Simulation summary

At the PW6B95-D3(BJ)//ωB97X-D3(BJ) (ωB97X-V for some structures) level, the MoO2(C2H5)2···Zn(C2H5)Br product complex formed by gas-phase ligand exchange between MoO2(C2H5)Br and Zn(C2H5)2 (multiplicity: singlet) (remark: not checked against measurements) shows an enthalpy at 298 K relative to the separated reactants of -115.0 kJ/mol. At the PW6B95-D3(BJ)//ωB97X-D3(BJ) level, the CrO2Cl···SiH3Cl product complex formed by gas-phase abstraction from CrO2Cl2 by SiH3 (calculated as a doublet) (remark: not checked against measurements) shows an enthalpy at 298 K relative to the separated reactants of -254.0 kJ/mol. According to PW6B95-D3(BJ)//ωB97X-D3(BJ), the reactant complex of the gas-phase protolysis TaH3Cp2 + HBr → TaH3CpBr + CpH (multiplicity: singlet) (remark: not checked against measurements) has an enthalpy at 298 K relative to the separated reactants of -32.3 kJ/mol. According to ωB97M-V//ωB97X-D3(BJ), the reactant complex of the gas-phase ligand exchange GeH(CH3)3 + Al(CH3)3 → Ge(CH3)4 + AlH(CH3)2 (singlet) (remark: not checked against measurements) has an enthalpy at 298 K relative to the separated reactants of -28.0 kJ/mol.